Calculated properties

[r²SCAN] SnSi3 [Pmmn], -4.5% uniaxial strain along [010], other dimensions held: total energy per atom referenced to zero strain = 25.02 meV per atom, axial stress under uniaxial loading (tensile positive) = -7.869 GPa
[HSE06] trigonal RbLiTeF6 [P312, trigonal] (remark: doubtful): directional harmonic mean hole mass ⟨1/m_h*⟩⁻¹ = 6.562 m_e
[r²SCAN] monoclinic Zn2GaAl [C2/m, monoclinic], P = 16 GPa: lowest zone-center optical phonon frequency (negative if imaginary) = 98.22 1/cm
[GGA-PBEsol] rhombohedral Zr2BiSb [R3m, rhombohedral]: cell volume per atom = 25.0 Å3/atom
[LDA+U] hexagonal AgCuGa2O4 [P-6m2, hexagonal], (0001) biaxial strain, ε = -3.6%: total energy per atom referenced to zero strain = 32.08 meV per atom, average in-plane stress (tensile positive) = -13.48 GPa
[LDA] Sc2SSe2 [Immm]: E_f = -1.94 eV per atom
[PET-MAD-S 1.6 (machine-learned potential)] trigonal RbRhTe2 [P-3m1, trigonal]: lowest zone-center optical phonon frequency (negative if imaginary) = 69.74 1/cm, κ_l,avg (300 K) = 4.066 W/m-K, phonon thermal conductivity perpendicular to the c-axis at 300 K = 5.176 W/m-K, lattice thermal conductivity κ_L along c at 300 K = 1.846 W/m-K, average lattice thermal conductivity of the isotopically pure crystal at 300 K = 4.125 W/m-K
[rVV10] Ga3AlAsP3 [Pm] (remark: doubtful: it includes the strain energy of another functional's geometry): E_f = -0.43 eV per atom
[HSE06] tetragonal Ba2Cr2OSe2F2 [I4/mmm, tetragonal] (remark: not the ground state): C11 = 144.5 GPa, C12 = 47.01 GPa, C13 = 40.97 GPa, C33 = 76.76 GPa, C44 = -418.6 GPa, highest spin moment of any atom = 3.362 μB
[LDA] monoclinic Tl4Pt2S2TeSe [Cm, monoclinic] (remark: doubtful: it includes the strain energy of another functional's geometry): E_f = -0.30 eV per atom
[SevenNet-l3i5+D3(BJ) (machine-learned potential)] dehydroxylated pyrophyllite (Al2Si4O11), +1.5% strain along [010], no Poisson relaxation: total energy per atom referenced to zero strain = 1.752 meV per atom, axial stress under uniaxial loading (tensile positive) = 2.903 GPa
[HSE06+D3(BJ)] orthorhombic InGaTe3 [Cmc2_1, orthorhombic], +4.5% strain along [100], no Poisson relaxation: theoretical energy band gap = 0.83 eV